adsorbate-free Ru (0001) facet, C atom (in CH3Cl2Si; bonded to 3 H and Si) of reacted SiMeCl3 (split into CH3Cl2Si (on Ru) and Cl (on Ru)), adsorbed at a surface density of 0.99 × 10¹⁴ per cm²; r2SCAN ΔSCF on r2SCAN+rVV10 geometries (remark: its lab check passed, but had no case like this; other products may be lower); C 1s core-level binding energy (CLBE, Fermi-level reference, aligned to one measured peak): 283.98 eV
bare Si(100), with buckled dimers (p(2×2)), C atom (in CH3; bonded to 3 H, and to Si of the surface) of reacted SiMe3(OMe) (split into C3H9OSi (on Si) and CH3 (on Si)), coverage 0.85 per nm²; PBEsol ΔSCF on r2SCAN+rVV10 geometries (remark: its lab check passed, but had no case like this; other products may be lower); C 1s core-electron binding energy (CEBE) from the adsorbate-free substrate's vacuum level on a scale anchored to one measured line: 288.87 eV
adsorbate-free W (110) facet, C atom (in C8H23HfN4; bonded to 3 H and N; one of 7 alike) of reacted Hf(NMe2)4 (split into C8H23HfN4 (on W) and H (on W)), adsorbed at a surface density of 0.88 × 10¹⁴ per cm²; r2SCAN ΔSCF on r2SCAN+rVV10 geometries (remark: its lab check passed, but had no case like this; other products may be lower); C 1s core-level binding energy (CLBE, Fermi-level reference, aligned to one measured peak): 285.59 eV
hydroxylated monoclinic HfO2(-111), with 2.3 terminal OH and 2.3 bridging OH per nm², C atom (in C2H7N, which has no bond to the surface; bonded to 3 H and N; one of 2 alike) of reacted Hf(NMe2)4 (split into C6H18HfN3 (on Hf and O) and C2H7N (with H from the slab, with no bond to the surface)), coverage 0.76 per nm²; PBEsol ΔSCF on r2SCAN+rVV10 geometries (remark: its lab check passed, but had no case like this; other products may be lower); C 1s core-electron binding energy (CEBE) from the adsorbate-free substrate's vacuum level on a scale anchored to one measured line: 290.71 eV
amorphous Si2N2O with 1.7 NH2, 3.4 OH and 3.4 NH per nm², C atom (in C2H4O; bonded to H, O and C, and to N of the surface) of reacted MeCHO (turned into C2H6NO (with NH2 from the slab, on Si)), adsorbed at a surface density of 0.85 × 10¹⁴ per cm²; r2SCAN ΔSCF on r2SCAN+rVV10 geometries (remark: its lab check passed, but had no case like this; one small patch, and a learned potential made the glass; the surface is metastable, as it has a lower form; other products may be lower); C 1s core-electron binding energy (CEBE) from the adsorbate-free substrate's vacuum level on a scale anchored to one measured line: 292.54 eV
a-SiO2 (4.1 OH/nm²), C atom (in C6H20AlN3; bonded to 3 H and N; C-N 1.49 Å; one of 4 alike) of reacted Al(NMe2)3 (turned into C6H20AlN3 (with H2 from the slab, on O)), adsorbed at a surface density of 0.69 × 10¹⁴ per cm²; r2SCAN ΔSCF on r2SCAN+rVV10 geometries (remark: its lab check passed, but had no case like this; one small patch, and a learned potential made the glass; the surface is metastable, as it has a lower form; other products may be lower); C 1s core-electron binding energy (CEBE) from the adsorbate-free substrate's vacuum level on a scale anchored to one measured line: 291.87 eV
adsorbate-free Pt (111) facet, C atom (in C2H6N; bonded to 3 H and N; one of 2 alike) of the adsorbed product of the step SiMe3(NMe2) → SiMe3* + NMe2*, adsorbed at a surface density of 0.94 × 10¹⁴ per cm²; RPBE ΔSCF on r2SCAN+rVV10 geometries (remark: its lab check passed, but had no case like this; the program warned about the relaxation's electronic state; the product may have lower forms); C 1s core-level binding energy (CLBE, Fermi-level reference, aligned to one measured peak): 284.80 eV
clean Si-Co-Si trilayer-terminated CoSi2(111), C atom (in C8H21N2Si; bonded to 3 H and C; one of 4 alike) of reacted SiH2(NEt2)2 (split into C8H21N2Si (on Co and Si) and H (on Co)), adsorbed at a surface density of 0.91 × 10¹⁴ per cm²; RPBE ΔSCF on r2SCAN+rVV10 geometries (remark: its lab check passed, but had no case like this; other products may be lower; the hole is probably overscreened in this small cell); C 1s core-level binding energy (CLBE, Fermi-level reference, aligned to one measured peak): 285.22 eV
bare α-Al2O3 (0001) substrate, C atom (bonded to H and 2 C; one of 5 alike) of intact adsorbed MgCp2, adsorbed at a surface density of 0.73 × 10¹⁴ per cm²; HSE06 ΔSCF on r2SCAN+rVV10 geometries (remark: its lab check passed, but had no case like this; partly dissociated, with a bond stretched by over 18%); C 1s core-electron binding energy (CEBE) from the adsorbate-free substrate's vacuum level on a scale anchored to one measured line: 288.94 eV
bare RuAl(110), C atom (bonded to H, N and C, and to Al and Ru of the surface) of intact adsorbed pyridine, coverage 1.00 per nm²; RPBE ΔSCF on r2SCAN+rVV10 geometries (remark: its lab check passed, but had no case like this); C 1s core-level binding energy (CLBE, Fermi-level reference, aligned to one measured peak): 284.99 eV
gaseous bis(tert-butylimido)bis(dimethylamido)tungsten (W(NtBu)2(NMe2)2), C atom (bonded to N and 3 C; one of 2 alike), single molecule in vacuum; PBEsol ΔSCF on r2SCAN+rVV10 geometries (remark: its lab check passed, but lacked some of these elements); C 1s XPS binding energy on the vacuum scale with single-line experimental calibration: 291.10 eV; C 1s XPS peak shift in binding energy, referenced to C with 4 bonded H neighbours in CH4 vapour: 0.26 eV
adsorbate-free Ir (111) facet, C atom (in C4O4W; bonded to O and W, and to Ir of the surface) of reacted W(CO)6 (split into C4O4W (on Ir) and 2 × CO (on Ir)), adsorbed at a surface density of 0.98 × 10¹⁴ per cm²; RPBE ΔSCF on r2SCAN+rVV10 geometries (remark: its lab check passed, but had no case like this; other products may be lower); C 1s core-level binding energy (CLBE, Fermi-level reference, aligned to one measured peak): 285.33 eV
bare Mo(110), C atom (in C2H6Si; bonded to 3 H and Si) of the adsorbed product of the step SiMe3* → SiMe2* + Me* (earlier: SiMe3(NMe2) dissociates at its bond to NMe2), coverage 0.89 per nm²; PBEsol ΔSCF on r2SCAN+rVV10 geometries (remark: its lab check passed, but had no case like this; the product may have lower forms); C 1s core-level binding energy (CLBE, Fermi-level reference, aligned to one measured peak): 283.99 eV
gaseous triethoxyphosphine (P(OEt)3), C atom (bonded to 2 H, O and C; one of 3 alike), single molecule in vacuum; r2SCAN ΔSCF on r2SCAN+rVV10 geometries; C 1s XPS binding energy on the vacuum scale with single-line experimental calibration: 292.12 eV; C 1s XPS peak shift in binding energy, referenced to C with 4 bonded H neighbours in CH4 vapour: 1.28 eV; C 1s BE shift, initial-state part (reference: C bonded to 4 H in gas-phase CH4): 2.05 eV; final-state term of ΔBE(C 1s) vs. gas-phase CH4 (reference C bonded to 4 H): -0.77 eV
gaseous trimethylaluminium (AlMe3), C atom (bonded to 3 H and Al; one of 3 alike), single molecule in vacuum; PBEsol ΔSCF on r2SCAN+rVV10 geometries (remark: its lab check passed, but lacked some of these elements); C 1s XPS binding energy on the vacuum scale with single-line experimental calibration: 289.54 eV; C 1s XPS peak shift in binding energy, referenced to C with 4 bonded H neighbours in CH4 vapour: -1.30 eV
Si0.5Ge0.5(100)-(2×1) slab whose dimer atoms each carry one H, C atom (in C3H7O2; bonded to 2 H and 2 C) of reacted EtCOOH (turned into C3H7O2 (with H from the slab, on Si)), adsorbed at a surface density of 0.82 × 10¹⁴ per cm²; HSE06 ΔSCF on r2SCAN+rVV10 geometries (remark: one random arrangement of the alloy; other products may be lower); C 1s core-electron binding energy (CEBE) from the adsorbate-free substrate's vacuum level on a scale anchored to one measured line: 289.89 eV